Compound, Space group, System, Functional, Remark, Result
zinc blende gallium(III) phosphide, -, "S substituting for P complexed with S substituting for P, net charge +1, spin state S = 1/2, defect symmetry ~C2v", HSE06, this charge is never the stable one, net spin on all the Ga atoms 0.53 electrons; net spin on all the P atoms 0.26 electrons; net spin on all the S atoms 0.21 electrons
"Sr/Ta co-substituted Pca2₁ HfO2 (Sr on 3.12% of cation sites, Ta on 6.25% of cation sites)", -, "σ = 0, Hf29Ta2SrO64 SQS (one configuration), monodomain, direction 1 = longest axis, direction 3 = +P defined from the fluorite structure", r²SCAN, not checked against measurements, piezoelectric constant e33 -1.29 C/m²; piezoelectric constant e31 -2.02 C/m²; piezoelectric constant e32 -1.48 C/m²; piezoelectric constant e15 -0.28 C/m²; piezoelectric constant e24 0.68 C/m²
dissociation of adsorbed CH3CH(CH3)OH into adsorbed CH3CH(CH3)O and H on PF3-precovered Ir(111) (2.9 PF3 per nm²), -, periodic surface cell of 1.03 square nanometres, harmonic transition-state theory on RPBE//rev-vdW-DF2, "may be too fast, as any rise to the separated fragments isn't counted", log10 of the forward rate constant in s⁻¹ (200 °C) 4.3; log10 of the forward rate constant in s⁻¹ (300 °C) 5.7; log10 of the forward rate constant in s⁻¹ (400 °C) 6.7
the reaction SiIN(C(CH3)(NCH3))(CH3)* → Me-amd* + SiI* on Ni/Si-terminated NiSi(010) (axes b < a < c), -, "Me-amd: N,N'-dimethylacetamidinate", RPBE//rev-vdW-DF2, "the barrier may be too low, as DFT didn't follow the whole path", activation barrier from the adsorbed reactant 0.26 eV
adsorbate-free In0.5Ga0.5As(110), -, "etch step *AsH2 + *AsH → *As + AsH3(g) (AsH3 forming from AsH2 and a neighbouring AsH; once the site has reacted with 3 HCl), lateral cell size: 1.46 nm²", HSE06-D3(BJ)//r2SCAN+rVV10, not checked against measurements; a higher saddle may lie on the way; the alloy is an ordered stand-in; the initial surface may have a lower form; the saddle covers only a later part of the step, activation barrier 1.46 eV
gas-phase addition reaction Ir[MeC(NMe)2](CO) + CH4 → IrH[MeC(NMe)2](CH3)(CO), -, "Me-amd: N,N'-dimethylacetamidinate", ωB97X-D3(BJ), -, "transition-state entropy at 298 K and 1 bar (relative to the separated reactants, singlet path, step 2 of 2) -145.2 J/(mol K); zero-point contribution to the transition-state enthalpy (relative to the separated reactants, singlet path, step 2 of 2) -1.2 kJ/mol"
Al3Sc, Pm-3m, Ca on Al's site, optB86b-vdW on r2SCAN geometries, not checked against measurements, solution energy (against bulk Ca and bulk Al) 1.82 eV
reaction Al(N(CH3)2)2Cl* → Al(N(CH3)2)Cl* + N(CH3)2* on Al/Cu-terminated η2-CuAl(001) (axes b < c < a), -, -, RPBE//rev-vdW-DF2, this method puts whole depositions too far uphill, reaction energy (each species adsorbed separately) 0.21 eV
2H-molybdenum(IV) sulfide, "P6_3/mmc, no. 194", "Cl substituting for S, M_tot = 0 μ_B at q = +1, M_tot = 1 μ_B at q = 0", DD-r2SCAN, "such barriers missed their lab check, and real ones can be far lower", classical capture barrier from the configuration-coordinate curves (hole capture at charge 0) 0.22 eV
HCOOH* on p-cymene-precovered Ru(0001) (0.6 cymene/nm²), -, "1.59 nm² cell, cymene: p-cymene", rev-vdW-DF2, this method missed its lab check on clean surfaces, adsorption energy (negative if bound) -0.79 eV
reaction CH3C(O)OOH + SiF(OH)2(CH2SiH3) → CH3COOH + SiF(OH)2(OCH2SiH3) in aqueous solution, -, "in pure water, 1 M undissociated molecules, continuum solvation only", ωB97M-V/C-PCM//B3LYP-D4, checked against only a few measurements, Gibbs energy of reaction at 25 °C -302.1 kJ/mol
fluorinated hexagonal (wurtzite) ZnO(10-10) with a surface F density of 11.9 nm⁻², -, "Cl atom (bonded to 2 Zn of the surface) of reacted BCl3 (split into BCl2 (on O) and Cl (on Zn)), at a coverage of 0.75/nm²", r2SCAN on r2SCAN+rVV10 geometries, "the surface is metastable, as it has a lower form; other products may be lower", "Bader charge of Cl (ground state) -0.56 e; Bader charge of Cl (with the core hole, counting its charge) 0.09 e; adsorbate's gain of Bader electrons with the core hole (which overstates the charge transfer) 0.33"
beta-gallia, "C2/m, no. 12", "Be substituting for Ga, charge +1, spin 1, on the Ga site with 4 O at a mean 1.84 Å, about C1 symmetry, nucleus: Ga with 6 O at 1.91 to 2.13 Å, 4.25 Å from the atom with the most spin", HSE06, "a lower, rearranged state exists; the isotropic part lacks core polarization", isotropic ⁶⁹Ga hyperfine coupling a -15.9 MHz; axial ⁶⁹Ga hyperfine coupling b (A∥ = a + 2b) -0.17 MHz
hydroxylated (-111) surface of monoclinic HfO2 with 2.3 terminal and 2.3 bridging OH groups per nm², -, "C atom (in C6H14O2Ti; bonded to 3 H and C; 2.4 Å above the adsorbate-free surface's top heavy atom; one of 2 alike) of the adsorbed product of the step O-H* + O-Ti(OiPr)3* → (O)2Ti(OiPr)2* + iPrOH (earlier: Ti(OiPr)4 binds at O-H and loses OiPr as iPrOH), at a coverage of 0.76/nm²", PBEsol ΔSCF on r2SCAN+rVV10 geometries, "its lab check passed, but had no case like this; the product may have lower forms", "core-level C 1s binding energy (from the vacuum level of the adsorbate-free surface, calibrated to one measured line) 289.40 eV"
TiO2 (titania), "P4_2/mnm, no. 136", "rutile-type structure, shear on (010) along [001], other stresses relaxed", r²SCAN, past the first instability in r2SCAN, strain normal to the plane (at 3.5% shear strain) 0.1 %; strain normal to the plane (at 7% shear strain) 0.4 %; strain normal to the plane (at 10.5% shear strain) 0.7 %; strain normal to the plane (at 14% shear strain) 1.3 %; strain normal to the plane (at 17.5% shear strain) 1.9 %; strain normal to the plane (at 21% shear strain) 2.7 %
cubic Y2O3, Ia-3, "Co on Y's site, charge -2, spin 1, on the Y site with 6 O at a mean 2.28 Å, about C1 symmetry, nucleus: O with 1 Co at 2.09 Å and 3 Y at 2.22 to 2.29 Å, 2.09 Å from the atom with the most spin", HSE06, -, isotropic ¹⁷O hyperfine coupling a -7.25 MHz; axial ¹⁷O hyperfine coupling b (A∥ = a + 2b) -1.60 MHz; quadrupole coupling eQVzz/h of ¹⁷O -2.06 MHz; field-gradient asymmetry η 0.26; net spin on the atom (in its Voronoi cell) 0.015 electrons; net s spin on the atom (in its PAW sphere) 0.002 electrons
"free-standing ZrO2 slab (parent phase: tetragonal P42/nmc, orientation: (101), cation layers: 6)", -, "indexed with a = 3.6 Å, b = 3.6 Å, c = 5.2 Å, no adsorbates, Lu-doped in the second cation layer, 2 Lu on Zr sites and 1 O vacancy per 45 Å² cell", r2SCAN on r2SCAN+rVV10 geometries, the same calculation in r2SCAN+rVV10 missed its lab check; the doped film is only metastable with the dopants in the middle, segregation energy from the film's middle (negative if favorable) -0.452 eV per Lu
gas-phase silylation reaction Ni(acac)2 + SiH2Cl2 ⟶ Ni(SiHCl2)(acac) + H(acac), -, "Hacac: acetylacetone (enol), acac: acetylacetonate", ωB97X-D3(BJ), -, H-O distance (new bond in the second product) 1.01 Å; H-O Mayer bond order (new bond in the second product) 0.86
amorphous In-Ga-Zn-O (In:Ga:Zn = 3:2:1), -, "In atom (bonded to 5 O at 2.10 to 2.31 Å), undefected host, quenched structure no. 5", LAK on r2SCAN geometries, "such values missed their lab check, which had only other elements; a learned potential made the glass", quadrupole coupling C_Q of ¹¹⁵In -167 MHz
Cl dopant at the O site of amorphous Ga-Zn-O with cation ratio Ga:Zn = 5:1, -, at an O site with original Ga–O bonds of 1.90 and 1.92 Å and Zn–O bonds of 2.01 and 2.12 Å, HSE06 (relaxed in HSE06), a learned potential made the glass; not checked against measurements; one site in one model, "Fermi level, counted upwards from the conduction band minimum, at which the ion takes two electrons and parts into a neutral O vacancy and a distant ion (charge +1) -0.28 eV"
amorphous In-Ga-Zn-O (In:Ga:Zn = 1:3:6), -, "In atom (bonded to 5 O; 3.56 Å from the defect) at interstitial H (charge +1; as a hydroxyl; nearest metals Zn at 2.5 Å, Zn at 2.5 Å, Zn at 2.6 Å, Ga at 3.1 Å and In at 3.6 Å)", r²SCAN, "such values missed their lab check, which had only other elements; a learned potential made the glass; includes a lasting rearrangement of the glass", quadrupole coupling C_Q of ¹¹⁵In 143 MHz; field-gradient asymmetry η 0.59
cleavage of the Zr–O bond by H2O2 (O–O bond retained) in water for the Zr(OH)F2-OZr(OH)3 cluster model of ZrO2, -, "microsolvated by 3 extra waters, 1 mol/L etchant, metal binds the entering ligand first", r2SCAN-D4/SMD//B3LYP-D4, "this method missed its lab check; in ωB97M-V/SMD it lies below a neighboring minimum, so is no barrier from that side; includes the metal's uptake of water; the metal may hold too few waters; forms with a further bridge, which can be much lower, were left out", "Gibbs energy of the second transition state relative to the separated reactants (H transfer, 25 °C) -97.9 kJ/mol"
"Sc,H-codoped polar orthorhombic ZrO2 (Pca2₁) with Sc on 6.25% of cation sites and H on 3.12% of anion sites", -, "fully relaxed, one Zr30Sc2O62H2 SQS, uniform switching through the tetragonal P4_2/nmc structure", PBEsol, the same calculation in r2SCAN+rVV10 missed its lab check; real films switch at far lower fields, intrinsic coercive field from the path's steepest slope (forward) 10.3 MV/cm; intrinsic coercive field from the path's steepest slope (backward) 9.4 MV/cm
gas-phase dissociative electron attachment e⁻ + ScCp2H → ScCpH + Cp⁻, -, -, PBE0-D3(BJ)//ωB97X-D3(BJ), not checked against measurements, thermochemical threshold energy at 0 K 2.61 eV
free-standing (201) slab of antipolar orthorhombic (Pbca) Hf0.5Zr0.5O2 with 8 cation layers, -, "indexed with a = 10.0 Å, b = 5.2 Å, c = 5.1 Å, alternating Hf/Zr layers, coverage of 6 H2O per 75 Å² surface cell on each side", LDA on r2SCAN+rVV10 geometries, not checked against measurements, energy relative to the bulk monoclinic (P21/c) phase and free H2O at 0 K -101.2 meV per cation; energy of the crystal that it was cut from relative to the bulk monoclinic (P21/c) phase 26.8 meV per cation
the gas-phase dissociation SbH2(NiPr2) → SbH(NiPr2) + H, -, -, ωB97M-V//ωB97X-D3(BJ), not checked against measurements, bond dissociation energy at 0 K 2.60 eV
the reaction TiCpCl3* → TiCpCl2* + Cl* on Si-terminated C54-TiSi2(111) precovered with 13.9 H per nm², -, 1.36 nm² cell, r2SCAN+rVV10//rev-vdW-DF2, the same calculation in rev-vdW-DF2 missed its lab check on clean surfaces' barriers; the surface itself rearranges; may include a further rebuilding of the surface, activation barrier from the adsorbed reactant 0.87 eV; energy of the transition state relative to the gas-phase reactant 0.27 eV
V_As centre in the near-interface region of Al2O3 on cation-terminated In0.5Ga0.5As(001), -, "4.9 Å from interface 1 toward the In0.5Ga0.5As bulk, top cation-terminated (001) In0.5Ga0.5As/Al2O3 boundary, bonds to 2 Ga + 2 In", TASK, one site in one model; shallow levels aren't counted; includes a wider rearrangement of the stack, stable charge with the Fermi level at the VBM of In0.5Ga0.5As 1 e; stable charge with the Fermi level at the CBM of In0.5Ga0.5As -1 e
ZrC, Fm-3m, "interstitial B, most stable site, B next to 3 C and 1 Zr", r²SCAN, -, shortest B-C distance 1.70 Å; shortest B-Zr distance 2.13 Å; distance of B from the nearest ideal Zr site 1.71 Å
"initially bare Si0.5Ge0.5(100), with buckled dimers (p(2×2)), after adsorbing 9.8 O per nm²", -, 1.23 nm² cell, r2SCAN+rVV10, "a rebuilt layer, which a real surface needn't reach; from a provisional projection; one random arrangement of the alloy", "mean ICOHP of the intact back bonds to Ge, Si before the modification (surface Si bonded to 1 O of the added atoms) -5.25 eV; mean ICOHP of the intact back bonds to Ge, Si after the modification (surface Si bonded to 1 O of the added atoms) -5.24 eV"
gaseous ZrCl3(NSi2H6), -, name: trichloro(disilylamido)zirconium, binary-encounter-Bethe (BEB) theory on G0W0 levels//ωB97X-D3(BJ), not checked against measurements, peak total electron-impact ionization cross section 24.7 Å²; electron energy at the peak of the ionization cross section 68 eV
amorphous SiO2 layer between (001)-oriented TiN electrodes with an additional 1.7 oxygen atoms per square nanometre, -, "Si atom (bonded to 2 O at 1.66 to 1.75 Å, 1 N at 1.90 Å and 1 Ti at 2.57 Å; 3.4 Å from the defect's centre; 2.0 Å into the amorphous SiO2 from the electrode's outer plane) at F on O's site (2.0 Å into the amorphous SiO2 from the electrode's outer plane) in a stack", r2SCAN ΔSCF, atoms' shifts narrowly missed their lab check; one small model of the interface; the frozen core made Si's shifts 12% too large in test molecules, core-level Si 2p binding-energy shift (relative to the same atom without the defect) -1.70 eV